AlAuCuGaTe4 (I-4)
functional: r2SCAN
magnetic moment per atom: 0.00 μ_B/atom

Mg3B2O2 (R-3m)
functional: r2SCAN
electrical resistivity of a square nanowire 8 nm wide at 300 K (r2SCAN): 47.2 uOhm cm